Simulation summary

titanium disilicide in Fddd, one I atom captured by the Si monovacancy; r2SCAN (remark: not checked against measurements; the small cell strains the interstitial, raising its energy); log₁₀ cv for 50% I trapping at 100 °C (cv in vacancies per host atom): -63.0; log₁₀ cv for 50% I trapping at 400 °C (cv in vacancies per host atom): -35.0; log₁₀ cv for 50% I trapping at 800 °C (cv in vacancies per host atom): -22.0